Calculated properties

DFT (r2SCAN) predicts that Ba3Y2Cu2PtO10 [C2/m] has an orientation-averaged linear expansion coefficient α(300 K) of 10.6 ×10⁻⁶ K⁻¹, a mean coefficient of linear thermal expansion from 300 to 1000 K of 11.7 ×10⁻⁶ K⁻¹, an α$_L$ (full QHA, 300 K) of 11.2 ×10⁻⁶ K⁻¹, a Grüneisen parameter γ at room temperature of 1.49, a rate of pressure rise with temperature at constant volume at room temperature of 3.5 MPa/K and a zero-point volume expansion of 0.64 % of volume. DFT (r2SCAN) predicts that CaSnO3 [R-3] has an orientation-averaged linear expansion coefficient α(300 K) of 6.8 ×10⁻⁶ K⁻¹, a mean coefficient of linear thermal expansion from 300 to 1000 K of 8.2 ×10⁻⁶ K⁻¹, an α$_L$ (full QHA, 300 K) of 7.0 ×10⁻⁶ K⁻¹, a Grüneisen parameter γ at room temperature of 1.11, a rate of pressure rise with temperature at constant volume at room temperature of 2.7 MPa/K and a zero-point volume expansion of 0.70 % of volume.